First-principles data

crystal & case & functional & remark & mean O-Mo ICOHP (added O bonded to 3 Mo) [eV] & mean O-Mo bond order ICOBI (added O bonded to 3 Mo) \\
\hline
2D MoS2 (one monolayer thick) after swapping 0.7 S atoms per square nanometre for O & 1.40 nm² surface cell & r2SCAN+rVV10 & from a provisional projection & -3.74 & 0.56 \\